DFT results

At the r²SCAN level, ordered In$_{0.5}$Ga$_{1.5}$SbBi (space group C2) shows an avg. distance from In to its 4 NNs of 2.857 Å and an avg. distance from Ga to its 4 NNs of 2.713 Å. According to r²SCAN, ordered Al$_{0.5}$In$_{1.5}$O$_{3}$ (space group Cm) has an avg. distance from In to its 4 NNs of 2.098 Å and an avg. distance from Al to its 4 NNs of 1.949 Å. At the GGA-PBEsol level, ordered Al$_{0.25}$In$_{0.75}$S (space group Pm) shows an avg. distance from In to its 4 NNs of 2.599 Å and an avg. distance from Al to its 4 NNs of 2.422 Å. At the r²SCAN level, GeIn$_{2}$Mg$_{3}$Pd$_{2}$Ru (space group Amm2) shows an avg. distance from In to its 4 NNs of 2.765 Å. At the r²SCAN level, InAlBSb3 (space group Cm) shows an avg. distance from In to its 4 NNs of 2.758 Å. At the r²SCAN+D3(BJ) level, ordered Al$_{0.25}$In$_{0.75}$Se (space group Cm) shows an avg. distance from In to its 4 NNs of 2.668 Å and an avg. distance from Al to its 4 NNs of 2.512 Å. At the r²SCAN level, ordered Al$_{0.125}$In$_{0.375}$Ga$_{0.5}$P$_{0.75}$Sb$_{0.25}$ (space group Pm) shows an avg. distance from In to its 4 NNs of 2.545 Å and an avg. distance from Al to its 4 NNs of 2.409 Å. At the r²SCAN level, As$_{6}$BGaIn$_{4}$ (space group Pm) shows an avg. distance from In to its 4 NNs of 2.619 Å and an avg. distance from Ga to its 4 NNs of 2.484 Å. At the r²SCAN+D3(BJ) level, ordered In$_{0.5}$Ga$_{0.5}$Te$_{0.25}$Se$_{0.5}$S$_{0.25}$ (space group Pm) shows an avg. distance from In to its 4 NNs of 2.666 Å and an avg. distance from Ga to its 4 NNs of 2.503 Å. At the HSE level, BGaIn$_{4}$P$_{6}$ (space group Cm) shows an avg. distance from In to its 4 NNs of 2.521 Å. According to HSE, ordered In$_{0.4}$Ga$_{0.2}$Al$_{0.4}$P$_{0.6}$Sb$_{0.4}$ (space group C2) has an avg. distance from In to its 4 NNs of 2.618 Å and an avg. distance from Ga to its 4 NNs of 2.514 Å. According to HSE, GaIn$_{4}$N$_{6}$Sc (space group Pmm2) has an avg. distance from In to its 4 NNs of 2.157 Å. According to r²SCAN+D3(BJ), ordered InBiS$_{0.5}$Se$_{0.5}$Te$_{2}$ (space group Cm) has an avg. distance from In to its 4 NNs of 2.823 Å and an avg. distance from Bi to its 4 NNs of 2.974 Å. At the r²SCAN+D3(BJ) level, In3GaTeSe2S (space group Pm) shows an avg. distance from In to its 4 NNs of 2.663 Å and an avg. distance from Ga to its 4 NNs of 2.567 Å. At the r²SCAN level, ordered AgInSe$_{0.5}$Te$_{1.5}$ (space group C2) shows an avg. distance from In to its 4 NNs of 2.768 Å. At the HSE level, ordered In$_{0.625}$Ga$_{0.375}$P$_{0.5}$As$_{0.5}$ (space group Cm) shows an avg. distance from In to its 4 NNs of 2.585 Å and an avg. distance from Ga to its 4 NNs of 2.450 Å.